Calculated properties

cesium rubidium osmium oxide CsRbOsO$_{4}$ [No. 82]; HSE06; calculated widest gap near the Fermi level 2.740 eV; calculated gap between filled and empty levels 2.740 eV
Sc3P2 [Pnma], Sb substituting for P (7-fold site), 1 in 16; HSE06 (remark: doubtful: it includes the strain energy of another functional's geometry); substitution energy 1.8 eV
rock-salt sodium chloride (001), 11.2 Å thick film; PET-OMAD-S (machine-learned potential); surface energy 0.2 J/m2 [lab value: surface energy 0.3 J/m² ((001) face, extrapolated to 0 K, cleavage or contact angle)]
PdCuSn intermetallic [No. 129]; OFR2 (remark: doubtful); density of states within about 0.4 eV of the Fermi level 0.464 states/eV per atom